Calculated properties

| Formula | Method | Remark | Result |
|---|---|---|---|
| (21-32) twin boundary in hafnium with the hexagonal close-packed structure | r2SCAN | may depend on the cell's size; the boundary is a wide layer | distance from the centre of the largest interstitial void to the nearest atomic nucleus 2.24 Å |
| symmetric Σ19 [-111] (532) tilt boundary of BCC niobium | r2SCAN | may depend on the cell's size | distance from the centre of the largest interstitial void to the nearest atomic nucleus 2.01 Å |
| (21-31) twin boundary in ruthenium with the hexagonal close-packed structure | r2SCAN | - | distance from the centre of the largest interstitial void to the nearest atomic nucleus 2.09 Å |
| Σ83 (119)[1-10] symmetric tilt grain boundary in diamond-cubic Ge | r2SCAN | a lower structure may exist; may depend on the cell's size | distance from the centre of the largest interstitial void to the nearest atomic nucleus 3.11 Å |
| asymmetric 90° grain boundary (1 -1 0)/(0 0 -1) in D023 Al3Zr | r2SCAN | - | largest interstitial site radius, center to nearest nucleus 2.46 Å |
| the Σ21 (4-21)[11-2] symmetric tilt grain boundary in L12 Al3Sc | r2SCAN | - | distance from the centre of the largest interstitial void to the nearest atomic nucleus 2.40 Å |
| Σ41 (443)[1-10] symmetric tilt grain boundary in CsCl-type NiAl | r2SCAN | - | distance from the centre of the largest interstitial void to the nearest atomic nucleus 1.98 Å |
| (530)[001] symmetric tilt CSL boundary (Σ = 17) in diamond-lattice C | r2SCAN | - | distance from the centre of the largest interstitial void to the nearest atomic nucleus 1.67 Å |
| the asymmetric 51.7° grain boundary (6 -8 5)/(2 0 -1) (Σ25) in fcc Ir | r2SCAN | - | largest interstitial site radius, center to nearest nucleus 2.25 Å |
| Σ57 [1-10] symmetric tilt grain boundary on the (445) plane of body-centred cubic Mo | r2SCAN | - | distance from the centre of the largest interstitial void to the nearest atomic nucleus 2.15 Å |
| Σ57 (227)[1-10] symmetric tilt grain boundary in fcc Al | r2SCAN | - | distance from the centre of the largest interstitial void to the nearest atomic nucleus 2.20 Å |
| the asymmetric 21.8° grain boundary (1 -5 3)/(1 -17 5) (Σ21) in fcc Rh | r2SCAN | - | largest interstitial site radius, center to nearest nucleus 2.18 Å |